DFT results

According to HSEsol, RbTlHg2Cl6 [P4/mmm] has a theoretical least direct gap of 3.98 eV, a theoretical band gap with spin-orbit coupling of 2.80 eV, a density of 5.57 g/cm³ and an energy above competing phases of 12 meV/atom.
At the r2SCAN+rVV10 level, Al$_{2}$GeSe$_{4}$ [C2, #5] shows a volume of 25.6 Å³/atom.